Computed values

BiIrSe (P213), (110) surface, ending in Bi over BiIrSe by r²SCAN => E_vac − EF 4.43 eV
ZrFeP (100) surface (Pnma), outermost layer half a plane of Zr, subsurface Fe by r²SCAN => E_vac − EF 3.67 eV
CrFe3Al2 (Cmmm), (010) surface, ending in Fe2Al2 over CrFe2Al by r²SCAN => E_vac − EF 4.65 eV
CoIn₃ (111) surface (P4₂/mnm), outermost layer 2 In, subsurface Co by r²SCAN => E_vac − EF 4.26 eV
BaIrZnGa₂ (101) surface (P4/mmm), outermost layer half a plane of ZnGa, subsurface BaIrGa by r²SCAN => E_vac − EF 3.54 eV
Nb₅MoSn₂ (100) surface (P4̄m2), outermost layer Nb, subsurface NbMoSn by r²SCAN => E_vac − EF 3.59 eV
Sc₆Se₂S (001) surface (P2₁/c), outermost layer half a plane of Se, subsurface Sc by r²SCAN => E_vac − EF 2.85 eV
Ba₈NiPdAu₂ (001) surface (P2/m), outermost layer half a plane of Ba, subsurface 2 Ba and NiPd by r²SCAN => E_vac − EF 2.26 eV
NdAu3Al7 (R-3c), (10-11) surface, ending in Al over Al, AuAl and Al by r²SCAN => E_vac − EF 4.38 eV
Ni₂In₃ (101̄0) surface (P3̄m1), outermost layer In, subsurface NiIn by r²SCAN => E_vac − EF 4.14 eV
LaNiIn (112̄1) surface (P6̄2m), outermost layer 2 Ni, subsurface 2 La by r²SCAN => E_vac − EF 3.10 eV
Ti₅Te (010) surface (Cmmm), outermost layer TiTe, subsurface 2 Ti by r²SCAN => E_vac − EF 2.93 eV
TbAuIn (P-62m), (11-21) surface, ending in AuIn over Tb by r²SCAN => E_vac − EF 4.12 eV
Rh2CuGe (Fm-3m), (100) surface, ending in half a plane of CuGe over 2 Rh by r²SCAN => E_vac − EF 4.57 eV
Nb₃Te (100) surface (Pm3̄n), outermost layer Nb₂Te, subsurface Nb by r²SCAN => E_vac − EF 3.78 eV
Nb₅Si₃ (112) surface (I4/mcm), outermost layer half a plane of Nb, subsurface Nb by r²SCAN => E_vac − EF 3.66 eV
hexagonal Ni₃In (101̄1) surface, outermost layer 2 Ni, subsurface NiIn by r²SCAN => E_vac − EF 4.33 eV
Fe₅Ga (001) surface (Cmmm), outermost layer Fe₂Ga, subsurface 3 Fe by r²SCAN => E_vac − EF 3.99 eV
TmNiC₂ (011) surface (Amm2), outermost layer Ni, subsurface C by r²SCAN => E_vac − EF 3.71 eV
La2Ni2Al (C2/c), (001) surface, ending in half a plane of Ni over La by r²SCAN => E_vac − EF 3.20 eV
GdNiAl₂ (010) surface (Cmcm), outermost layer Gd, subsurface 2 Al by r²SCAN => E_vac − EF 2.72 eV
Y2Ni3Si5 (Ibam), (110) surface, ending in half a plane of Y over Si by r²SCAN => E_vac − EF 3.87 eV
Zr₂Ru₃Sb₂ (101̄1) surface (R3m), outermost layer Zr, subsurface Ru, Sb, Ru, Zr and Ru by r²SCAN => E_vac − EF 3.09 eV
ZrFe₆Ge₄ (101̄1) surface (R3̄m), outermost layer half a plane of Zr, subsurface Fe by r²SCAN => E_vac − EF 3.94 eV